According to PBEsol+D3(BJ), Cs$_3$ClBr$_2$ (P$\bar{6}$m2) has a m$_e$* of 0.38 mₑ.
According to AM05, Li2TaNbO6 (R3) (+0.8% biaxial strain in the (0001) plane) has a m$_e$* of 1.21 mₑ.
At the revPBE level, SnSiO$_4$ (I$\bar{4}$) shows a m$_e$* of 0.73 mₑ.
When unstrained SiC (α, P63mc) is measured, the electron mass is 0.6 m_e (averaged effective mass). At the PBEsol level, 19H-silicon carbide (+3% uniaxial strain along [0001]) shows a m$_e$* of 0.41 mₑ.
According to PBE, HfZrSi$_2$O$_8$ (I$\bar{4}$m2) (+4.5% shear strain between [110] and [001]) (remark: doubtful: the result may have an error that comes from the set-up or the analysis) has a m$_e$* of 2.08 mₑ.
At the LDA level, Sc$_4$In$_2$GaAlN$_8$ (Cm) (remark: doubtful) shows a m$_e$* of 0.41 mₑ.
According to vdW-DF2, LuIn$_2$GaO$_6$ (R3) has a m$_e$* of 0.24 mₑ.
When Si3N4 (amorphous) is measured, the electron mass is 0.5 m_e (film, approximate value). At the PBE level, β-silicon nitride (+2% biaxial strain in the (10-10) plane, other dimensions held) shows a m$_e$* of 0.49 mₑ.
At the rev-vdW-DF2 level, WMoS$_3$Se (P3m1) (-2% biaxial strain in the (0001) plane) shows a m$_e$* of 0.48 mₑ.
In the lab, SiO2 (amorphous) shows an electron mass of 0.5 m_e (film, tunnelling effective mass, thermally grown thin oxide, Fowler-Nordheim tunnelling). According to PBEsol, high quartz (silicon dioxide) (-1.2% biaxial strain in the (11-20) plane) has a m$_e$* of 0.53 mₑ.
According to PBEsol, Cd$_3$SeTe$_2$ (Imm2) (-1.5% biaxial strain in the (010) plane) has a m$_e$* of 0.05 mₑ.
At the TPSS level, SnPBr (P3m1) shows a m$_e$* of 0.42 mₑ.
At the PBEsol+D3 level, KLaSn$_2$O$_6$ (I$\bar{4}$2m) (-2.25% biaxial strain in the (001) plane) shows a m$_e$* of 0.29 mₑ.
At the WC level, Na$_2$Zn$_2$CSe (P4mm) shows a m$_e$* of 0.12 mₑ.
At the PBE level, MgCdZn2Te4 (Cm) (+1.5% biaxial strain in the (001) plane) shows a m$_e$* of 0.09 mₑ.
According to PBE, TiSi$_2$O$_6$ (C2) (-3% biaxial strain in the (001) plane) (remark: doubtful) has a m$_e$* of 7.00 mₑ.
In the lab, TiO2 (anatase, I41/amd) shows an electron mass of 1 m_e (single crystal). According to PBEsol+U, titania (P4$_2$nm) (remark: doubtful) has a m$_e$* of 0.95 mₑ.
At the PBEsol level, YSc$_2$AlN$_4$ (I4/mmm) (+2% uniaxial strain along [100]) (remark: doubtful: the gap is so narrow that the bands may be inverted) shows a m$_e$* of 0.23 mₑ.
At the LDA level, PbZnNCl (P3m1) (+3% biaxial strain in the (0001) plane, other dimensions held) shows a m$_e$* of 0.42 mₑ.
According to PBEsol, PtPdF$_8$ (C2) (+0.5% uniaxial strain along [100]) (remark: doubtful: the k-points may have missed a band edge, or a crossing of bands) has a m$_e$* of 3.51 mₑ.
According to PBE, a 2D form of SnGe$_3$Se$_4$ (+1.6% biaxial strain in its plane) has a m$_e$* of 0.22 mₑ.
According to PBEsol, Ge3Si3N8 (Pm) (at 4 GPa) has a m$_e$* of 0.38 mₑ.
At the PBEsol level, Na2PtH4 (I4/mmm) shows a m$_e$* of 0.52 mₑ.
According to PBEsol, rhombohedral lanthanum aluminum oxide (R$\bar{3}$c) (+2% biaxial strain in the (11-20) plane) has a m$_e$* of 0.57 mₑ.